A sheet of GeBiSbSe4 was studied in rev-vdW-DF2, where its electron affinity equals 5.04 eV.

Within TPSS, orthorhombic AlGaNSb in Pmm2 is found to have a density of states at the Fermi level of 0.309 states/eV per atom and a mean Fermi velocity of 7.836 10⁵ m/s.